Relaxed structures from a DFT study of interstitial He at the 1/2⟨110⟩ 60° dislocation in Cu (Fm-3m)

They can include metastable forms and reference structures, such as a clean host or a free molecule. Learned potentials proposed many of the starting structures, and made any amorphous part.

The defect in the dipole's cell (Cu630He), relaxed in PBEsol with the first 423 atoms held:
631
Lattice="38.3183 0 -0.6299 1.134 24.7042 0.6525 0 0 7.559" pbc="T T T"
Cu 37.302 9.267 -0.253
Cu 34.447 11.239 -0.177
Cu 31.819 0.883 -0.057
Cu 28.772 2.868 -0.083
Cu 25.798 4.902 -0.086
Cu 21.376 4.965 -0.121
Cu 16.905 5.121 -0.135
Cu 22.924 6.986 -0.073
Cu 27.272 6.958 -0.053
Cu 31.613 7.018 -0.056
Cu 18.603 7.118 -0.092
Cu 35.933 7.139 -0.117
Cu 33.022 9.123 -0.106
Cu 30.176 11.139 -0.064
Cu 31.607 13.244 -0.091
Cu 36.321 1.027 0.007
Cu 33.232 2.956 -0.027
Cu 37.722 3.107 0.033
Cu 30.205 4.933 -0.049
Cu 34.618 5.036 -0.019
Cu 24.434 9.028 -0.037
Cu 28.729 9.04 -0.048
Cu 20.152 9.137 -0.045
Cu 1.882 7.311 0.271
Cu 33.239 19.514 0.436
Cu 34.638 21.572 0.59
Cu 36.044 23.65 0.636
Cu 2.519 1.179 0.718
Cu 0.779 5.183 0.729
Cu 37.773 19.651 0.664
Cu 39.147 21.733 0.676
Cu 3.948 3.23 0.837
Cu 36.519 17.538 0.844
Cu 7.054 1.239 0.867
Cu 38.01 13.446 0.908
Cu 11.574 1.232 0.953
Cu 8.514 3.272 1.002
Cu 5.376 5.264 1.049
Cu 36.582 11.314 0.997
Cu 35.155 15.408 1.004
Cu 13.071 3.241 1.051
Cu 19.151 5.034 1.129
Cu 14.624 5.216 1.125
Cu 9.965 5.306 1.124
Cu 38.073 7.225 1.056
Cu 35.164 9.186 1.094
Cu 33.741 13.292 1.095
Cu 34.068 0.947 1.237
Cu 31.001 2.902 1.207
Cu 23.59 4.921 1.154
Cu 28.002 4.907 1.194
Cu 32.408 4.977 1.225
Cu 20.756 7.04 1.176
Cu 25.098 6.959 1.198
Cu 29.444 6.98 1.209
Cu 33.777 7.071 1.185
Cu 16.478 7.215 1.163
Cu 8.213 7.37 1.197
Cu 12.332 7.409 1.169
Cu 26.582 9.021 1.222
Cu 22.288 9.067 1.22
Cu 30.876 9.075 1.191
Cu 18.027 9.23 1.212
Cu 13.807 9.441 1.219
Cu 9.595 9.493 1.25
Cu 32.311 11.181 1.15
Cu 35.471 3.026 1.258
Cu 36.843 5.107 1.274
Cu 5.38 9.435 1.33
Cu 6.79 11.538 1.327
Cu 15.279 11.455 1.26
Cu 11.032 11.574 1.276
Cu 8.23 13.638 1.325
Cu 12.496 13.624 1.302
Cu 9.696 15.72 1.333
Cu 6.839 17.767 1.347
Cu 3.883 19.775 1.335
Cu 2.234 23.81 1.326
Cu 4.005 7.338 1.35
Cu 2.533 11.462 1.442
Cu 3.964 13.57 1.393
Cu 1.111 15.571 1.445
Cu 5.401 15.675 1.358
Cu 2.503 17.683 1.365
Cu 11.186 17.778 1.36
Cu 8.288 19.837 1.367
Cu 12.703 19.811 1.406
Cu 5.296 21.849 1.355
Cu 9.753 21.882 1.421
Cu 6.732 23.905 1.412
Cu 1.119 9.351 1.524
Cu 11.227 23.913 1.505
Cu 0.26 1.11 1.93
Cu 35.528 19.575 1.856
Cu 36.899 21.653 1.904
Cu 33.785 23.576 1.852
Cu 38.3 23.733 1.927
Cu 1.669 3.186 1.986
Cu 38.663 17.619 2.031
Cu 4.785 1.219 2.052
Cu 9.318 1.248 2.18
Cu 13.827 1.177 2.232
Cu 6.231 3.251 2.2
Cu 3.078 5.236 2.17
Cu 38.716 11.397 2.162
Cu 37.29 15.494 2.156
Cu 34.39 17.446 2.242
Cu 15.343 3.156 2.32
Cu 10.794 3.279 2.294
Cu 37.302 9.267 2.267
Cu 34.447 11.239 2.343
Cu 35.876 13.363 2.262
Cu 28.772 2.868 2.437
Cu 25.798 4.902 2.434
Cu 21.376 4.965 2.399
Cu 16.905 5.121 2.384
Cu 7.662 5.286 2.365
Cu 12.299 5.29 2.387
Cu 22.924 6.986 2.447
Cu 18.603 7.118 2.427
Cu 35.933 7.139 2.403
Cu 14.389 7.326 2.424
Cu 10.282 7.41 2.438
Cu 33.022 9.123 2.414
Cu 31.607 13.244 2.429
Cu 33.018 15.344 2.383
Cu 31.819 0.883 2.463
Cu 36.321 1.027 2.526
Cu 33.232 2.956 2.492
Cu 30.205 4.933 2.47
Cu 34.618 5.036 2.501
Cu 27.272 6.958 2.466
Cu 31.613 7.018 2.463
Cu 6.117 7.343 2.503
Cu 24.434 9.028 2.483
Cu 28.729 9.04 2.472
Cu 20.152 9.137 2.475
Cu 15.915 9.339 2.473
Cu 7.49 9.461 2.54
Cu 11.7 9.499 2.49
Cu 30.176 11.139 2.456
Cu 13.156 11.537 2.525
Cu 37.722 3.107 2.552
Cu 4.665 11.505 2.634
Cu 8.911 11.566 2.556
Cu 6.098 13.609 2.611
Cu 10.362 13.648 2.569
Cu 14.627 13.561 2.56
Cu 7.548 15.706 2.6
Cu 11.843 15.705 2.593
Cu 4.669 17.732 2.61
Cu 9.011 17.784 2.611
Cu 1.675 19.72 2.579
Cu 6.086 19.815 2.609
Cu 10.493 19.836 2.647
Cu 3.066 21.799 2.589
Cu 7.524 21.876 2.647
Cu 4.482 23.87 2.623
Cu 3.256 9.406 2.669
Cu 1.828 13.517 2.715
Cu 3.254 15.63 2.651
Cu 11.98 21.866 2.709
Cu 8.982 23.918 2.724
Cu 1.882 7.311 2.79
Cu 13.468 23.881 2.791
Cu 33.239 19.514 2.956
Cu 34.638 21.572 3.11
Cu 2.519 1.179 3.238
Cu 0.779 5.183 3.249
Cu 37.773 19.651 3.183
Cu 39.147 21.733 3.195
Cu 36.044 23.65 3.156
Cu 7.054 1.239 3.387
Cu 3.948 3.23 3.357
Cu 38.01 13.446 3.427
Cu 36.519 17.538 3.364
Cu 11.574 1.232 3.472
Cu 8.514 3.272 3.521
Cu 36.582 11.314 3.517
Cu 35.155 15.408 3.524
Cu 13.071 3.241 3.571
Cu 19.151 5.034 3.649
Cu 14.624 5.216 3.644
Cu 5.376 5.264 3.569
Cu 9.965 5.306 3.644
Cu 38.073 7.225 3.576
Cu 35.164 9.186 3.614
Cu 33.741 13.292 3.615
Cu 31.001 2.902 3.727
Cu 23.59 4.921 3.674
Cu 28.002 4.907 3.713
Cu 32.408 4.977 3.744
Cu 20.756 7.04 3.696
Cu 25.098 6.959 3.718
Cu 29.444 6.98 3.729
Cu 33.777 7.071 3.705
Cu 16.478 7.215 3.683
Cu 8.213 7.37 3.717
Cu 12.332 7.409 3.689
Cu 26.582 9.021 3.741
Cu 22.288 9.067 3.739
Cu 30.876 9.075 3.711
Cu 18.027 9.23 3.732
Cu 13.807 9.441 3.739
Cu 32.311 11.181 3.669
Cu 34.068 0.947 3.757
Cu 35.471 3.026 3.777
Cu 36.843 5.107 3.793
Cu 5.38 9.435 3.849
Cu 9.595 9.493 3.769
Cu 6.79 11.538 3.847
Cu 15.279 11.455 3.779
Cu 11.032 11.574 3.796
Cu 8.23 13.638 3.844
Cu 12.496 13.624 3.822
Cu 2.234 23.81 3.846
Cu 4.005 7.338 3.87
Cu 3.964 13.57 3.913
Cu 5.401 15.675 3.878
Cu 9.696 15.72 3.853
Cu 2.503 17.683 3.885
Cu 6.839 17.767 3.866
Cu 11.186 17.778 3.88
Cu 3.883 19.775 3.854
Cu 8.288 19.837 3.887
Cu 12.703 19.811 3.925
Cu 5.296 21.849 3.875
Cu 9.753 21.882 3.941
Cu 6.732 23.905 3.932
Cu 1.119 9.351 4.043
Cu 2.533 11.462 3.961
Cu 1.111 15.571 3.965
Cu 11.227 23.913 4.024
Cu 0.26 1.11 4.449
Cu 35.528 19.575 4.376
Cu 36.899 21.653 4.424
Cu 33.785 23.576 4.372
Cu 38.3 23.733 4.447
Cu 1.669 3.186 4.505
Cu 38.663 17.619 4.55
Cu 4.785 1.219 4.571
Cu 9.318 1.248 4.7
Cu 6.231 3.251 4.719
Cu 3.078 5.236 4.69
Cu 38.716 11.397 4.681
Cu 37.29 15.494 4.676
Cu 13.827 1.177 4.751
Cu 15.343 3.156 4.84
Cu 10.794 3.279 4.814
Cu 37.302 9.267 4.786
Cu 35.876 13.363 4.781
Cu 34.39 17.446 4.762
Cu 21.376 4.965 4.919
Cu 16.905 5.121 4.904
Cu 7.662 5.286 4.885
Cu 12.299 5.29 4.907
Cu 18.603 7.118 4.947
Cu 35.933 7.139 4.922
Cu 14.389 7.326 4.943
Cu 33.022 9.123 4.934
Cu 34.447 11.239 4.862
Cu 31.607 13.244 4.948
Cu 33.018 15.344 4.902
Cu 31.819 0.883 4.982
Cu 36.321 1.027 5.046
Cu 28.772 2.868 4.956
Cu 33.232 2.956 5.012
Cu 25.798 4.902 4.953
Cu 30.205 4.933 4.99
Cu 34.618 5.036 5.02
Cu 22.924 6.986 4.966
Cu 27.272 6.958 4.986
Cu 31.613 7.018 4.983
Cu 6.117 7.343 5.022
Cu 10.282 7.41 4.958
Cu 24.434 9.028 5.003
Cu 28.729 9.04 4.992
Cu 20.152 9.137 4.994
Cu 15.915 9.339 4.992
Cu 11.7 9.499 5.01
Cu 30.176 11.139 4.975
Cu 13.156 11.537 5.045
Cu 37.722 3.107 5.072
Cu 7.49 9.461 5.06
Cu 8.911 11.566 5.076
Cu 6.098 13.609 5.131
Cu 10.362 13.648 5.089
Cu 14.627 13.561 5.08
Cu 7.548 15.706 5.12
Cu 11.843 15.705 5.113
Cu 4.669 17.732 5.129
Cu 9.011 17.784 5.13
Cu 1.675 19.72 5.099
Cu 6.086 19.815 5.129
Cu 3.066 21.799 5.109
Cu 4.482 23.87 5.142
Cu 3.256 9.406 5.188
Cu 4.665 11.505 5.153
Cu 1.828 13.517 5.234
Cu 3.254 15.63 5.17
Cu 10.493 19.836 5.167
Cu 7.524 21.876 5.167
Cu 11.98 21.866 5.229
Cu 8.982 23.918 5.244
Cu 1.882 7.311 5.31
Cu 13.468 23.881 5.311
Cu 33.239 19.514 5.476
Cu 34.638 21.571 5.63
Cu 37.773 19.651 5.703
Cu 39.147 21.733 5.715
Cu 36.044 23.65 5.675
Cu 2.519 1.179 5.758
Cu 0.779 5.183 5.768
Cu 7.054 1.239 5.907
Cu 3.948 3.23 5.877
Cu 38.01 13.446 5.947
Cu 36.519 17.538 5.883
Cu 11.574 1.232 5.992
Cu 8.514 3.272 6.041
Cu 36.582 11.314 6.036
Cu 35.155 15.408 6.043
Cu 13.071 3.241 6.09
Cu 5.376 5.264 6.088
Cu 38.073 7.225 6.096
Cu 35.164 9.186 6.133
Cu 33.741 13.292 6.134
Cu 31.001 2.902 6.247
Cu 23.59 4.921 6.194
Cu 28.002 4.907 6.233
Cu 19.151 5.034 6.168
Cu 14.624 5.216 6.164
Cu 9.965 5.306 6.164
Cu 20.756 7.04 6.215
Cu 25.098 6.959 6.237
Cu 29.444 6.98 6.249
Cu 33.777 7.071 6.224
Cu 16.478 7.215 6.202
Cu 8.213 7.37 6.236
Cu 12.332 7.409 6.209
Cu 30.876 9.075 6.231
Cu 32.311 11.181 6.189
Cu 34.068 0.947 6.277
Cu 35.471 3.026 6.297
Cu 32.408 4.977 6.264
Cu 36.843 5.107 6.313
Cu 26.582 9.021 6.261
Cu 22.288 9.067 6.259
Cu 18.027 9.23 6.251
Cu 13.807 9.441 6.258
Cu 9.595 9.493 6.289
Cu 15.279 11.455 6.299
Cu 11.032 11.574 6.316
Cu 12.496 13.624 6.342
Cu 4.005 7.338 6.389
Cu 5.38 9.435 6.369
Cu 6.79 11.538 6.367
Cu 3.964 13.57 6.433
Cu 8.23 13.638 6.364
Cu 5.401 15.675 6.397
Cu 9.696 15.72 6.373
Cu 2.503 17.683 6.404
Cu 6.839 17.767 6.386
Cu 11.186 17.778 6.4
Cu 3.883 19.775 6.374
Cu 8.288 19.837 6.406
Cu 12.703 19.811 6.445
Cu 5.296 21.849 6.395
Cu 2.234 23.81 6.365
Cu 2.533 11.462 6.481
Cu 1.111 15.571 6.484
Cu 9.753 21.882 6.461
Cu 6.732 23.905 6.452
Cu 11.227 23.913 6.544
Cu 1.119 9.351 6.563
Cu 35.528 19.575 6.895
Cu 36.899 21.653 6.944
Cu 33.785 23.576 6.892
Cu 0.26 1.11 6.969
Cu 1.669 3.186 7.025
Cu 38.3 23.733 6.966
Cu 4.785 1.219 7.091
Cu 38.663 17.619 7.07
Cu 9.318 1.248 7.22
Cu 6.231 3.251 7.239
Cu 3.078 5.236 7.209
Cu 38.716 11.397 7.201
Cu 37.29 15.494 7.196
Cu 13.827 1.177 7.271
Cu 10.794 3.279 7.334
Cu 35.876 13.363 7.301
Cu 34.39 17.446 7.281
Cu 15.343 3.156 7.359
Cu 7.662 5.286 7.405
Cu 12.299 5.29 7.426
Cu 33.018 15.344 7.422
Cu 6.117 7.343 7.542
Cu 14.389 7.326 7.463
Cu 10.282 7.41 7.478
Cu 15.915 9.339 7.512
Cu 11.7 9.499 7.53
Cu 7.49 9.461 7.58
Cu 13.156 11.537 7.565
Cu 8.911 11.566 7.595
Cu 10.362 13.648 7.61
Cu 14.627 13.561 7.599
Cu 7.548 15.706 7.64
Cu 11.843 15.705 7.633
Cu 4.669 17.732 7.649
Cu 1.675 19.72 7.619
Cu 6.086 19.815 7.648
Cu 3.066 21.799 7.628
Cu 3.256 9.406 7.708
Cu 4.665 11.505 7.673
Cu 6.098 13.609 7.651
Cu 3.254 15.63 7.69
Cu 9.011 17.784 7.651
Cu 10.493 19.836 7.686
Cu 7.524 21.876 7.688
Cu 11.98 21.866 7.75
Cu 4.482 23.87 7.662
Cu 1.828 13.517 7.754
Cu 8.982 23.918 7.763
Cu 13.468 23.881 7.83
Cu 18.339 0.994 -0.256
Cu 22.829 0.846 -0.214
Cu 19.854 2.968 -0.177
Cu 27.33 0.836 -0.144
Cu 24.315 2.869 -0.141
Cu 25.913 11.09 -0.018
Cu 21.645 11.156 -0.007
Cu 23.116 13.179 0.024
Cu 27.36 13.181 -0.009
Cu 24.575 15.216 0.05
Cu 28.78 15.282 0.002
Cu 30.169 17.388 0.022
Cu 21.816 17.331 0.12
Cu 25.995 17.339 0.096
Cu 28.738 19.463 0.217
Cu 25.586 21.507 0.321
Cu 22.472 23.533 0.344
Cu 30.121 21.508 0.403
Cu 27.021 23.517 0.414
Cu 31.537 23.539 0.532
He 22.901 19.485 0.857
Cu 20.59 0.902 1.025
Cu 16.083 1.094 0.986
Cu 25.085 0.837 1.077
Cu 22.088 2.903 1.1
Cu 26.546 2.864 1.148
Cu 17.605 3.059 1.071
Cu 29.578 0.85 1.162
Cu 28.044 11.108 1.225
Cu 29.48 13.208 1.218
Cu 30.892 15.306 1.208
Cu 32.273 17.398 1.159
Cu 23.779 11.102 1.251
Cu 19.518 11.243 1.255
Cu 25.242 13.158 1.272
Cu 20.99 13.253 1.292
Cu 16.749 13.465 1.298
Cu 22.459 15.262 1.326
Cu 26.674 15.259 1.295
Cu 18.227 15.475 1.339
Cu 13.98 15.654 1.336
Cu 28.068 17.376 1.343
Cu 23.937 17.274 1.363
Cu 19.731 17.471 1.385
Cu 15.495 17.677 1.38
Cu 17.076 19.687 1.428
Cu 21.198 19.454 1.504
Cu 26.506 19.454 1.456
Cu 18.677 21.667 1.488
Cu 14.205 21.827 1.47
Cu 15.71 23.821 1.548
Cu 30.97 19.481 1.551
Cu 27.859 21.5 1.604
Cu 23.288 21.565 1.573
Cu 24.763 23.53 1.642
Cu 20.213 23.631 1.58
Cu 29.281 23.523 1.727
Cu 32.376 21.523 1.756
Cu 22.836 0.845 2.311
Cu 18.339 0.996 2.265
Cu 19.854 2.969 2.343
Cu 27.326 0.831 2.376
Cu 24.317 2.869 2.381
Cu 25.913 11.09 2.502
Cu 21.645 11.157 2.514
Cu 17.397 11.348 2.517
Cu 23.116 13.182 2.545
Cu 27.36 13.182 2.51
Cu 28.779 15.284 2.522
Cu 30.164 17.391 2.544
Cu 18.868 13.357 2.556
Cu 24.573 15.219 2.578
Cu 20.345 15.363 2.595
Cu 16.11 15.578 2.6
Cu 21.858 17.366 2.624
Cu 25.974 17.357 2.625
Cu 17.631 17.594 2.649
Cu 13.346 17.74 2.631
Cu 24.249 19.427 2.748
Cu 28.717 19.462 2.736
Cu 19.211 19.605 2.747
Cu 14.888 19.762 2.68
Cu 16.433 21.76 2.742
Cu 25.568 21.481 2.829
Cu 20.947 21.565 2.766
Cu 17.958 23.736 2.821
Cu 30.109 21.502 2.925
Cu 27.011 23.505 2.935
Cu 22.471 23.552 2.881
Cu 31.531 23.536 3.053
Cu 20.589 0.904 3.547
Cu 16.082 1.096 3.506
Cu 25.074 0.819 3.597
Cu 22.089 2.902 3.619
Cu 17.604 3.062 3.59
Cu 29.571 0.846 3.682
Cu 26.543 2.858 3.668
Cu 28.044 11.108 3.744
Cu 29.481 13.206 3.737
Cu 30.893 15.305 3.726
Cu 32.275 17.396 3.677
Cu 23.779 11.103 3.77
Cu 19.518 11.244 3.775
Cu 25.243 13.157 3.793
Cu 20.99 13.257 3.812
Cu 16.751 13.469 3.818
Cu 22.455 15.267 3.848
Cu 26.672 15.264 3.813
Cu 18.236 15.487 3.857
Cu 13.981 15.655 3.857
Cu 23.905 17.302 3.879
Cu 28.056 17.38 3.864
Cu 19.778 17.506 3.901
Cu 15.498 17.681 3.902
Cu 21.69 19.492 3.921
Cu 26.456 19.44 3.968
Cu 17.068 19.695 3.963
Cu 23.246 21.461 4.039
Cu 18.67 21.683 4.018
Cu 14.202 21.828 3.989
Cu 30.978 19.48 4.065
Cu 27.828 21.479 4.128
Cu 20.215 23.631 4.102
Cu 15.709 23.823 4.067
Cu 24.736 23.483 4.165
Cu 29.262 23.511 4.248
Cu 32.378 21.523 4.275
Cu 22.831 0.838 4.827
Cu 18.338 0.997 4.783
Cu 27.315 0.822 4.896
Cu 24.315 2.865 4.899
Cu 19.854 2.969 4.864
Cu 25.913 11.088 5.021
Cu 21.646 11.157 5.033
Cu 17.398 11.351 5.035
Cu 27.36 13.183 5.029
Cu 28.78 15.282 5.038
Cu 23.117 13.18 5.063
Cu 18.87 13.364 5.074
Cu 24.568 15.229 5.091
Cu 20.346 15.377 5.113
Cu 16.115 15.582 5.118
Cu 25.96 17.349 5.148
Cu 30.169 17.385 5.057
Cu 21.86 17.381 5.16
Cu 17.65 17.604 5.162
Cu 13.345 17.74 5.15
Cu 23.964 19.404 5.201
Cu 28.754 19.46 5.239
Cu 19.325 19.607 5.2
Cu 14.886 19.764 5.202
Cu 20.952 21.56 5.276
Cu 16.426 21.766 5.263
Cu 17.955 23.741 5.342
Cu 25.517 21.412 5.359
Cu 30.118 21.506 5.441
Cu 22.477 23.529 5.389
Cu 26.982 23.481 5.455
Cu 31.534 23.538 5.571
Cu 16.083 1.094 6.027
Cu 25.07 0.821 6.115
Cu 20.59 0.899 6.064
Cu 22.088 2.903 6.138
Cu 17.605 3.06 6.11
Cu 29.576 0.85 6.2
Cu 26.542 2.858 6.186
Cu 30.892 15.305 6.247
Cu 32.274 17.396 6.197
Cu 23.779 11.102 6.29
Cu 28.044 11.108 6.264
Cu 19.517 11.243 6.293
Cu 25.242 13.158 6.309
Cu 29.481 13.207 6.257
Cu 20.988 13.254 6.329
Cu 16.75 13.468 6.337
Cu 26.674 15.257 6.33
Cu 22.454 15.257 6.363
Cu 18.233 15.484 6.377
Cu 13.981 15.655 6.375
Cu 23.896 17.285 6.424
Cu 28.074 17.367 6.374
Cu 19.761 17.499 6.419
Cu 15.499 17.68 6.416
Cu 26.593 19.434 6.426
Cu 21.532 19.475 6.42
Cu 17.085 19.692 6.461
Cu 18.671 21.678 6.522
Cu 14.202 21.828 6.511
Cu 30.977 19.481 6.59
Cu 23.244 21.444 6.571
Cu 27.862 21.5 6.644
Cu 20.213 23.633 6.618
Cu 15.709 23.823 6.59
Cu 24.727 23.488 6.678
Cu 32.379 21.524 6.794
Cu 29.277 23.522 6.765
Cu 17.396 11.346 7.555
Cu 18.865 13.351 7.593
Cu 20.333 15.346 7.632
Cu 16.109 15.578 7.637
Cu 24.531 19.381 7.565
Cu 17.629 17.592 7.68
Cu 13.346 17.74 7.67
Cu 19.247 19.596 7.694
Cu 14.891 19.762 7.719
Cu 20.943 21.558 7.791
Cu 16.434 21.759 7.782
Cu 17.96 23.733 7.862

The defect in the perfect supercell (Cu243He), relaxed in PBEsol with the first 27 atoms held:
244
Lattice="19.6389 0 1.2598 10.9105 18.5157 1.2598 0 0 7.559" pbc="T T T"
Cu 8.001 2.057 1.26
Cu 5.092 4.115 1.26
Cu 9.456 4.115 1.26
Cu 15.275 6.172 1.26
Cu 7.274 4.115 2.52
Cu 4.364 6.172 2.52
Cu 21.821 6.172 2.52
Cu 18.912 8.229 2.52
Cu 8.001 2.057 3.78
Cu 5.092 4.115 3.78
Cu 9.456 4.115 3.78
Cu 15.275 6.172 3.78
Cu 21.094 8.229 3.78
Cu 7.274 4.115 5.039
Cu 4.364 6.172 5.039
Cu 21.821 6.172 5.039
Cu 18.912 8.229 5.039
Cu 8.001 2.057 6.299
Cu 5.092 4.115 6.299
Cu 9.456 4.115 6.299
Cu 15.275 6.172 6.299
Cu 21.094 8.229 6.299
Cu 7.274 4.115 7.559
Cu 4.364 6.172 7.559
Cu 21.821 6.172 7.559
Cu 18.912 8.229 7.559
Cu 21.094 8.229 8.819
Cu 2.199 0.006 1.264
Cu 6.549 0.002 1.26
Cu 10.91 0 1.26
Cu 15.276 0.002 1.26
Cu 3.645 2.062 1.261
Cu 12.364 2.054 1.26
Cu 16.724 2.089 1.26
Cu 13.82 4.11 1.26
Cu 6.546 6.168 1.26
Cu 10.911 6.165 1.26
Cu 8.002 8.22 1.26
Cu 12.37 8.213 1.26
Cu 9.457 10.277 1.261
Cu 13.824 10.28 1.261
Cu 10.921 12.321 1.261
Cu 12.389 14.399 1.26
He 9.351 14.999 1.255
Cu 4.371 0.003 2.522
Cu 8.729 0.001 2.519
Cu 13.092 -0.002 2.518
Cu 1.455 2.06 2.519
Cu 5.821 2.059 2.521
Cu 10.181 2.058 2.519
Cu 14.547 2.057 2.519
Cu 18.913 2.089 2.524
Cu 2.91 4.115 2.52
Cu 11.637 4.109 2.519
Cu 15.999 4.127 2.52
Cu 20.369 4.127 2.521
Cu 8.728 6.168 2.52
Cu 13.095 6.162 2.519
Cu 17.456 6.18 2.521
Cu 5.817 8.22 2.521
Cu 10.185 8.218 2.52
Cu 14.55 8.224 2.519
Cu 23.271 8.221 2.52
Cu 7.273 10.267 2.524
Cu 11.646 10.261 2.517
Cu 16.004 10.285 2.519
Cu 20.359 10.284 2.52
Cu 24.709 10.258 2.52
Cu 8.729 12.333 2.521
Cu 13.104 12.335 2.518
Cu 17.458 12.342 2.519
Cu 21.804 12.338 2.52
Cu 26.12 12.259 2.521
Cu 27.345 14.264 2.523
Cu 14.571 14.401 2.515
Cu 18.912 14.402 2.519
Cu 23.243 14.394 2.521
Cu 11.644 16.461 2.519
Cu 16.009 16.461 2.519
Cu 20.368 16.46 2.52
Cu 24.726 16.454 2.52
Cu 29.12 16.792 2.519
Cu 17.431 0.082 2.559
Cu 10.33 14.292 2.692
Cu 2.181 -0.001 3.779
Cu 6.552 0.003 3.78
Cu 10.909 0.001 3.778
Cu 15.263 0.004 3.786
Cu 19.637 0.002 3.778
Cu 3.636 2.057 3.779
Cu 12.363 2.055 3.778
Cu 16.718 2.087 3.789
Cu 13.818 4.112 3.778
Cu 18.183 4.128 3.783
Cu 6.545 6.169 3.78
Cu 10.912 6.162 3.779
Cu 19.639 6.176 3.781
Cu 8 8.22 3.782
Cu 12.37 8.21 3.777
Cu 16.729 8.232 3.78
Cu 9.456 10.267 3.782
Cu 13.826 10.275 3.778
Cu 18.182 10.285 3.78
Cu 22.537 10.28 3.781
Cu 10.943 12.271 3.804
Cu 15.284 12.341 3.778
Cu 19.632 12.341 3.78
Cu 23.974 12.33 3.785
Cu 12.44 14.394 3.802
Cu 16.743 14.403 3.777
Cu 21.081 14.4 3.78
Cu 25.375 14.398 3.817
Cu 13.835 16.463 3.781
Cu 18.189 16.461 3.777
Cu 22.545 16.458 3.78
Cu 26.908 16.459 3.779
Cu 4.371 0.003 5.037
Cu 8.731 0.002 5.039
Cu 13.083 0.004 5.039
Cu 17.451 0.01 5.039
Cu 1.456 2.06 5.04
Cu 5.821 2.059 5.039
Cu 10.182 2.057 5.04
Cu 14.538 2.063 5.039
Cu 18.909 2.062 5.04
Cu 2.91 4.116 5.039
Cu 11.638 4.109 5.039
Cu 15.996 4.129 5.04
Cu 20.365 4.115 5.039
Cu 8.728 6.166 5.04
Cu 13.095 6.162 5.04
Cu 17.456 6.181 5.04
Cu 5.819 8.23 5.04
Cu 10.185 8.211 5.04
Cu 14.549 8.224 5.039
Cu 23.275 8.228 5.04
Cu 11.653 10.242 5.04
Cu 7.275 10.287 5.04
Cu 16.002 10.286 5.04
Cu 20.362 10.285 5.041
Cu 24.728 10.284 5.039
Cu 8.734 12.337 5.04
Cu 13.121 12.324 5.04
Cu 17.457 12.343 5.04
Cu 21.807 12.341 5.042
Cu 26.182 12.343 5.039
Cu 10.193 14.393 5.04
Cu 14.588 14.401 5.039
Cu 18.911 14.402 5.04
Cu 23.245 14.401 5.049
Cu 27.637 14.397 5.035
Cu 11.643 16.456 5.038
Cu 16.016 16.462 5.039
Cu 20.364 16.461 5.038
Cu 24.72 16.466 5.046
Cu 29.094 16.462 5.032
Cu 2.199 0.006 6.294
Cu 6.55 0.002 6.298
Cu 10.908 0.001 6.302
Cu 15.263 0.004 6.292
Cu 19.638 0.003 6.3
Cu 3.644 2.062 6.298
Cu 12.363 2.056 6.301
Cu 16.718 2.088 6.29
Cu 13.818 4.112 6.301
Cu 18.183 4.129 6.296
Cu 6.546 6.169 6.298
Cu 10.912 6.162 6.3
Cu 19.64 6.177 6.298
Cu 8.001 8.221 6.297
Cu 12.371 8.21 6.302
Cu 16.729 8.232 6.299
Cu 9.456 10.268 6.298
Cu 13.826 10.276 6.303
Cu 18.182 10.285 6.299
Cu 22.548 10.287 6.3
Cu 10.942 12.271 6.277
Cu 15.285 12.341 6.302
Cu 19.631 12.342 6.3
Cu 23.997 12.345 6.3
Cu 12.439 14.395 6.276
Cu 16.743 14.402 6.301
Cu 21.078 14.402 6.3
Cu 25.446 14.402 6.3
Cu 13.835 16.463 6.297
Cu 18.189 16.461 6.3
Cu 22.537 16.463 6.299
Cu 26.913 16.456 6.3
Cu 10.331 14.291 7.389
Cu 17.43 0.083 7.519
Cu 4.372 0.003 7.559
Cu 8.728 0.001 7.56
Cu 0.059 0.091 7.559
Cu 1.475 2.087 7.559
Cu 5.823 2.059 7.559
Cu 10.181 2.058 7.56
Cu 14.546 2.058 7.559
Cu 18.915 2.09 7.554
Cu 2.916 4.122 7.559
Cu 11.637 4.11 7.56
Cu 15.999 4.127 7.558
Cu 20.369 4.127 7.558
Cu 8.728 6.168 7.559
Cu 13.095 6.163 7.56
Cu 17.456 6.18 7.558
Cu 5.818 8.221 7.558
Cu 10.184 8.218 7.56
Cu 14.55 8.224 7.56
Cu 23.276 8.228 7.559
Cu 7.273 10.268 7.555
Cu 11.646 10.26 7.564
Cu 16.003 10.284 7.56
Cu 20.362 10.285 7.558
Cu 24.728 10.285 7.56
Cu 8.728 12.333 7.56
Cu 13.105 12.334 7.561
Cu 17.457 12.342 7.561
Cu 21.807 12.341 7.557
Cu 26.183 12.343 7.56
Cu 14.571 14.401 7.562
Cu 18.911 14.401 7.56
Cu 23.245 14.402 7.551
Cu 27.636 14.397 7.566
Cu 11.646 16.46 7.559
Cu 16.009 16.461 7.56
Cu 20.365 16.46 7.56
Cu 24.72 16.466 7.552
Cu 29.096 16.461 7.566
Cu 18.184 4.133 8.819
Cu 19.639 6.179 8.819
Cu 16.73 8.23 8.819
Cu 18.183 10.284 8.819
Cu 22.537 10.28 8.818
Cu 15.28 12.341 8.819
Cu 19.633 12.342 8.818
Cu 23.975 12.331 8.815
Cu 16.74 14.402 8.819
Cu 21.081 14.4 8.819
Cu 25.376 14.397 8.784
Cu 13.827 16.461 8.819
Cu 18.188 16.461 8.819
Cu 22.545 16.457 8.819
Cu 26.906 16.46 8.819
Cu 24.003 18.514 8.821
